Computed values

ferric bromide (R-3) / rVV10 (remark: not the ground state) / magnetic moment per atom 1.2 μB/atom
Cs2NiF4 (I4/mmm) / PBEsol+SOC / magnetic moment per atom 0.0 μB/atom
Sc2MnZn (Cmmm), parallel spins / LDA / magnetic moment per atom 0.4 μB/atom
Mn2InTaO6 (R3) / LDA / magnetic moment per atom 0.0 μB/atom
Ru3CoCu6Al2 (Cm) / optPBE-vdW / magnetic moment per atom 0.2 μB/atom
Fe4Co4SiGe3 (Pm) / HSE / magnetic moment per atom 1.3 μB/atom
ZrNb3CrN5 (Imm2) / TM / magnetic moment per atom 0.1 μB/atom
NiRhPdGa (F-43m), -2% biaxial strain parallel to (001) / LDA / magnetic moment per atom 0.2 μB/atom
WFe2Ni (P4/mmm), +1.6% biaxial strain parallel to (001) / LDA / magnetic moment per atom 0.0 μB/atom
Fe3Ga (Immm) / AM05 / magnetic moment per atom 1.7 μB/atom
Co4Rh (I4/m) / r²SCAN / magnetic moment per atom 1.7 μB/atom
NiVO4 (C2/m), -1.5% [010] uniaxial strain / r²SCAN / magnetic moment per atom 0.2 μB/atom
Sn2CoN2 (I4/mmm) / PBEsol+SOC (remark: doubtful) / magnetic moment per atom 0.3 μB/atom
V3Se4Te2 (P3m1), spins ferromagnetic / rev-vdW-DF2 / magnetic moment per atom 0.3 μB/atom
FePdB2 (Imma), spins alternating (010) planes / r²SCAN / magnetic moment per atom 0.0 μB/atom
CrCo5Cu2 (I4/mmm) / GGA-PBEsol (remark: doubtful) / magnetic moment per atom 0.5 μB/atom
HfFe4Al8 (I4/mmm), at a pressure of 10 GPa / LDA / magnetic moment per atom 0.3 μB/atom
Zr2FeIn3 (P63/mmc) / GGA-PBEsol (remark: not the ground state) / magnetic moment per atom 0.4 μB/atom
CoPdFe6Pt2Ni6 (Cm) / SOGGA11 / magnetic moment per atom 1.4 μB/atom
CdCr2VO6 (R3) / HSE / magnetic moment per atom 0.7 μB/atom
MgMnCl4 (P2/m) / MGGAC / magnetic moment per atom 0.8 μB/atom
Co4Au5 (I4/mmm), antiferromagnetic order between adjacent (001) planes / LDA / magnetic moment per atom 0.0 μB/atom
MgVO3 (Cmcm), +1.6% biaxial strain in the (100) plane / vdW-DF2 / magnetic moment per atom 0.2 μB/atom
GdYO4 (C2/m), C2/m-ordered, unlike-pair fraction 64% / TASK / magnetic moment per atom 1.2 μB/atom
MnFe5Ga4 (P4/mmm) / PBEsol+SOC / magnetic moment per atom 0.4 μB/atom
Pd2NiIn (P4/mmm) / r2SCAN+rVV10 / magnetic moment per atom 0.2 μB/atom
RuFeCoGa (P42/mmc) / GGA-PBEsol / magnetic moment per atom 1.1 μB/atom
CsRb3Gd4Se8 (R-3m) / r²SCAN / magnetic moment per atom 1.8 μB/atom
barium vanadium trisulfide (Pm-3m) / r2SCAN-L / magnetic moment per atom 0.2 μB/atom
Fe7InN2 (Fm-3m), +1.5% biaxial strain parallel to (001) / HSE (remark: doubtful) / magnetic moment per atom 1.9 μB/atom
FePt5Zn4 (P4/mmm) / GGA-PBEsol / magnetic moment per atom 0.3 μB/atom
MnFe5Co2 (I4/mmm) / LAK / magnetic moment per atom 2.5 μB/atom